Simulation summary

Boltzmann equation in r²SCAN+U predicts that monoclinic Cr₂F₅ (space group C2/c, no. 15) (remark: without scattering by spins) has a maximum-to-minimum directional phonon thermal conductivity ratio at room temperature from r²SCAN+U of 2.36, a r2SCAN+U phonon thermal conductivity at room temperature in the direction of poorest heat conduction of 2.18 W/m·K and a directionally averaged κL at room temperature (BTE, r2SCAN+U) of 3.95 W/m·K.

Boltzmann equation in r²SCAN+U gives monoclinic BaW₂O₆ (space group C2/m, no. 12) (remark: without scattering by spins) a maximum-to-minimum directional phonon thermal conductivity ratio at room temperature from r²SCAN+U of 2.01, a r2SCAN+U phonon thermal conductivity at room temperature in the direction of poorest heat conduction of 2.17 W/m·K and a directionally averaged κL at room temperature (BTE, r2SCAN+U) of 3.54 W/m·K.

Boltzmann equation in r²SCAN+U predicts that monoclinic SrW₂O₆ (space group C2/m, no. 12) (remark: without scattering by spins) has a maximum-to-minimum directional phonon thermal conductivity ratio at room temperature from r²SCAN+U of 1.93, a r2SCAN+U phonon thermal conductivity at room temperature in the direction of poorest heat conduction of 3.01 W/m·K and a directionally averaged κL at room temperature (BTE, r2SCAN+U) of 4.69 W/m·K.

Boltzmann equation in r²SCAN+U gives tetragonal Mg₃₀ZnSnO₃₂ (space group P4/mmm, no. 123) a maximum-to-minimum directional phonon thermal conductivity ratio at room temperature from r²SCAN+U of 1.13, a r2SCAN+U phonon thermal conductivity at room temperature in the direction of poorest heat conduction of 9.53 W/m·K, a mean relative phonon linewidth at room temperature (r2SCAN+U) of 1.4 % and a directionally averaged κL at room temperature (BTE, r2SCAN+U) of 9.95 W/m·K.

Boltzmann equation in r²SCAN+U predicts that mullite-type Bi₂Fe₄O₉ (remark: without scattering by spins) has a maximum-to-minimum directional phonon thermal conductivity ratio at room temperature from r²SCAN+U of 1.34, a r2SCAN+U phonon thermal conductivity at room temperature in the direction of poorest heat conduction of 3.14 W/m·K and a directionally averaged κL at room temperature (BTE, r2SCAN+U) of 3.72 W/m·K.

Boltzmann equation in r²SCAN+U gives orthorhombic Cs₂LiMnO₄ (space group Cmc2₁, no. 36) (remark: without scattering by spins) a maximum-to-minimum directional phonon thermal conductivity ratio at room temperature from r²SCAN+U of 2.04, a r2SCAN+U phonon thermal conductivity at room temperature in the direction of poorest heat conduction of 0.71 W/m·K and a directionally averaged κL at room temperature (BTE, r2SCAN+U) of 1.05 W/m·K.

Boltzmann equation in r²SCAN+U predicts that rhombohedral Mg₈Mn₃O₁₁ (space group R3̄m, no. 166) (remark: without scattering by spins) has a maximum-to-minimum directional phonon thermal conductivity ratio at room temperature from r²SCAN+U of 1.61, a r2SCAN+U phonon thermal conductivity at room temperature in the direction of poorest heat conduction of 8.77 W/m·K and a directionally averaged κL at room temperature (BTE, r2SCAN+U) of 12.34 W/m·K.

Boltzmann equation in r²SCAN+U gives Mg2MnNb2O8 (space group C2/c) (remark: without scattering by spins) a maximum-to-minimum directional phonon thermal conductivity ratio at room temperature from r²SCAN+U of 1.53, a r2SCAN+U phonon thermal conductivity at room temperature in the direction of poorest heat conduction of 4.02 W/m·K and a directionally averaged κL at room temperature (BTE, r2SCAN+U) of 4.83 W/m·K.

Boltzmann equation in r²SCAN+U predicts that orthorhombic RaCu(AsO₄)F (space group P2₁2₁2₁, no. 19) (remark: without scattering by spins) has a maximum-to-minimum directional phonon thermal conductivity ratio at room temperature from r²SCAN+U of 1.41, a r2SCAN+U phonon thermal conductivity at room temperature in the direction of poorest heat conduction of 1.16 W/m·K and a directionally averaged κL at room temperature (BTE, r2SCAN+U) of 1.47 W/m·K.

Boltzmann equation in r²SCAN+U predicts that NiSnO3 (space group R-3) (remark: without scattering by spins) has a maximum-to-minimum directional phonon thermal conductivity ratio at room temperature from r²SCAN+U of 1.06, a r2SCAN+U phonon thermal conductivity at room temperature in the direction of poorest heat conduction of 13.69 W/m·K and a directionally averaged κL at room temperature (BTE, r2SCAN+U) of 13.98 W/m·K.

Boltzmann equation in r²SCAN+U predicts that rutile-type MnF₂ (remark: without scattering by spins) has a maximum-to-minimum directional phonon thermal conductivity ratio at room temperature from r²SCAN+U of 1.44, a r2SCAN+U phonon thermal conductivity at room temperature in the direction of poorest heat conduction of 6.33 W/m·K and a directionally averaged κL at room temperature (BTE, r2SCAN+U) of 7.26 W/m·K. As measured, it has a thermal conductivity of 7.7 W/(m K) (single crystal, along a, 300 K).

Boltzmann equation in r²SCAN+U predicts that NiTeO4 (space group P21/c) (remark: without scattering by spins) has a maximum-to-minimum directional phonon thermal conductivity ratio at room temperature from r²SCAN+U of 1.63, a r2SCAN+U phonon thermal conductivity at room temperature in the direction of poorest heat conduction of 15.82 W/m·K and a directionally averaged κL at room temperature (BTE, r2SCAN+U) of 19.51 W/m·K.

Boltzmann equation in r²SCAN+U gives monoclinic GaMoO₃ (space group C2/c, no. 15) (remark: without scattering by spins) a maximum-to-minimum directional phonon thermal conductivity ratio at room temperature from r²SCAN+U of 1.48, a r2SCAN+U phonon thermal conductivity at room temperature in the direction of poorest heat conduction of 11.83 W/m·K and a directionally averaged κL at room temperature (BTE, r2SCAN+U) of 14.49 W/m·K.

Boltzmann equation in r²SCAN+U predicts that La2MnZrO6 (space group P21/c) (remark: without scattering by spins) has a maximum-to-minimum directional phonon thermal conductivity ratio at room temperature from r²SCAN+U of 1.21, a r2SCAN+U phonon thermal conductivity at room temperature in the direction of poorest heat conduction of 2.49 W/m·K and a directionally averaged κL at room temperature (BTE, r2SCAN+U) of 2.76 W/m·K.

Boltzmann equation in r²SCAN+U gives monoclinic Co₃(P₂O₇)₂ (space group P2₁/c, no. 14) (remark: without scattering by spins) a maximum-to-minimum directional phonon thermal conductivity ratio at room temperature from r²SCAN+U of 1.83, a r2SCAN+U phonon thermal conductivity at room temperature in the direction of poorest heat conduction of 1.34 W/m·K and a directionally averaged κL at room temperature (BTE, r2SCAN+U) of 2.02 W/m·K.

Boltzmann equation in r²SCAN+U gives monoclinic MnF₃ (space group C2/c, no. 15) (remark: without scattering by spins) a maximum-to-minimum directional phonon thermal conductivity ratio at room temperature from r²SCAN+U of 1.7, a r2SCAN+U phonon thermal conductivity at room temperature in the direction of poorest heat conduction of 3.27 W/m·K and a directionally averaged κL at room temperature (BTE, r2SCAN+U) of 4.46 W/m·K.

Boltzmann equation in r²SCAN+U predicts that CuNb2O6 (space group Pbcn) (remark: without scattering by spins) has a maximum-to-minimum directional phonon thermal conductivity ratio at room temperature from r²SCAN+U of 1.53, a r2SCAN+U phonon thermal conductivity at room temperature in the direction of poorest heat conduction of 3.35 W/m·K and a directionally averaged κL at room temperature (BTE, r2SCAN+U) of 4.47 W/m·K.

Boltzmann equation in r²SCAN+U gives hexagonal Mg₂Mn₃O₈ (space group P6₃mc, no. 186) (remark: without scattering by spins) a maximum-to-minimum directional phonon thermal conductivity ratio at room temperature from r²SCAN+U of 2.27, a r2SCAN+U phonon thermal conductivity at room temperature in the direction of poorest heat conduction of 10.44 W/m·K and a directionally averaged κL at room temperature (BTE, r2SCAN+U) of 19.29 W/m·K.

Boltzmann equation in r²SCAN+U predicts that monoclinic Gd₂MoO₆ (remark: without scattering by spins) has a maximum-to-minimum directional phonon thermal conductivity ratio at room temperature from r²SCAN+U of 1.41, a r2SCAN+U phonon thermal conductivity at room temperature in the direction of poorest heat conduction of 2.33 W/m·K and a directionally averaged κL at room temperature (BTE, r2SCAN+U) of 2.70 W/m·K.

Boltzmann equation in r²SCAN+U predicts that tetragonal MgMn₅O₈ (space group I4̄m2, no. 119) (remark: without scattering by spins) has a maximum-to-minimum directional phonon thermal conductivity ratio at room temperature from r²SCAN+U of 1.8, a r2SCAN+U phonon thermal conductivity at room temperature in the direction of poorest heat conduction of 9.00 W/m·K and a directionally averaged κL at room temperature (BTE, r2SCAN+U) of 13.78 W/m·K.

Boltzmann equation in r²SCAN+U predicts that triclinic Cr₅(PO₄)₄ (space group P1̄, no. 2) (remark: without scattering by spins) has a maximum-to-minimum directional phonon thermal conductivity ratio at room temperature from r²SCAN+U of 1.4, a r2SCAN+U phonon thermal conductivity at room temperature in the direction of poorest heat conduction of 2.94 W/m·K and a directionally averaged κL at room temperature (BTE, r2SCAN+U) of 3.60 W/m·K.

Boltzmann equation in r²SCAN+U gives triclinic BaFe(SO₄)₂ (space group P1̄, no. 2) (remark: without scattering by spins) a maximum-to-minimum directional phonon thermal conductivity ratio at room temperature from r²SCAN+U of 1.24, a r2SCAN+U phonon thermal conductivity at room temperature in the direction of poorest heat conduction of 1.45 W/m·K and a directionally averaged κL at room temperature (BTE, r2SCAN+U) of 1.65 W/m·K.

Boltzmann equation in r²SCAN+U predicts that tetragonal LiNiRhF₆ (space group P4₂nm, no. 102) (remark: without scattering by spins) has a maximum-to-minimum directional phonon thermal conductivity ratio at room temperature from r²SCAN+U of 1.17, a r2SCAN+U phonon thermal conductivity at room temperature in the direction of poorest heat conduction of 6.63 W/m·K and a directionally averaged κL at room temperature (BTE, r2SCAN+U) of 7.01 W/m·K.

Boltzmann equation in r²SCAN+U predicts that monoclinic CoPO₄ (space group Cc, no. 9) (remark: without scattering by spins) has a maximum-to-minimum directional phonon thermal conductivity ratio at room temperature from r²SCAN+U of 1.19, a r2SCAN+U phonon thermal conductivity at room temperature in the direction of poorest heat conduction of 1.10 W/m·K and a directionally averaged κL at room temperature (BTE, r2SCAN+U) of 1.19 W/m·K.

Boltzmann equation in r²SCAN+U predicts that tetragonal spinel CuCr₂O₄ (remark: without scattering by spins) has a maximum-to-minimum directional phonon thermal conductivity ratio at room temperature from r²SCAN+U of 1.13, a r2SCAN+U phonon thermal conductivity at room temperature in the direction of poorest heat conduction of 6.04 W/m·K and a directionally averaged κL at room temperature (BTE, r2SCAN+U) of 6.56 W/m·K.

Boltzmann equation in r²SCAN+U gives pyrophanite (MnTiO₃) (space group R3̄, no. 148) (remark: without scattering by spins) a maximum-to-minimum directional phonon thermal conductivity ratio at room temperature from r²SCAN+U of 1.17, a r2SCAN+U phonon thermal conductivity at room temperature in the direction of poorest heat conduction of 7.48 W/m·K and a directionally averaged κL at room temperature (BTE, r2SCAN+U) of 8.34 W/m·K.

Boltzmann equation in r²SCAN+U predicts that monoclinic LaCrSbO₆ (space group Cc, no. 9) (remark: without scattering by spins) has a maximum-to-minimum directional phonon thermal conductivity ratio at room temperature from r²SCAN+U of 1.23, a r2SCAN+U phonon thermal conductivity at room temperature in the direction of poorest heat conduction of 3.98 W/m·K and a directionally averaged κL at room temperature (BTE, r2SCAN+U) of 4.51 W/m·K.

Boltzmann equation in r²SCAN+U predicts that Cu(IO3)2 (space group P21) (remark: without scattering by spins) has a maximum-to-minimum directional phonon thermal conductivity ratio at room temperature from r²SCAN+U of 1.84, a r2SCAN+U phonon thermal conductivity at room temperature in the direction of poorest heat conduction of 1.18 W/m·K and a directionally averaged κL at room temperature (BTE, r2SCAN+U) of 1.60 W/m·K.

Boltzmann equation in r²SCAN+U predicts that orthorhombic BiMnO₃ (space group Pnma, no. 62) (remark: without scattering by spins) has a maximum-to-minimum directional phonon thermal conductivity ratio at room temperature from r²SCAN+U of 1.61, a r2SCAN+U phonon thermal conductivity at room temperature in the direction of poorest heat conduction of 1.59 W/m·K and a directionally averaged κL at room temperature (BTE, r2SCAN+U) of 2.01 W/m·K.

Boltzmann equation in r²SCAN+U predicts that Cr2O(PO4) (space group C2/c) (remark: without scattering by spins) has a maximum-to-minimum directional phonon thermal conductivity ratio at room temperature from r²SCAN+U of 1.86, a r2SCAN+U phonon thermal conductivity at room temperature in the direction of poorest heat conduction of 5.13 W/m·K and a directionally averaged κL at room temperature (BTE, r2SCAN+U) of 6.79 W/m·K.

Boltzmann equation in r²SCAN+U predicts that 2H-AgFeO2 (space group P63/mmc) (remark: without scattering by spins) has a maximum-to-minimum directional phonon thermal conductivity ratio at room temperature from r²SCAN+U of 1.52, a r2SCAN+U phonon thermal conductivity at room temperature in the direction of poorest heat conduction of 17.87 W/m·K and a directionally averaged κL at room temperature (BTE, r2SCAN+U) of 20.99 W/m·K.

Boltzmann equation in r²SCAN+U gives Ba2Co(SeO3)3 (space group P-1) (remark: without scattering by spins) a maximum-to-minimum directional phonon thermal conductivity ratio at room temperature from r²SCAN+U of 1.43, a r2SCAN+U phonon thermal conductivity at room temperature in the direction of poorest heat conduction of 0.88 W/m·K and a directionally averaged κL at room temperature (BTE, r2SCAN+U) of 1.06 W/m·K.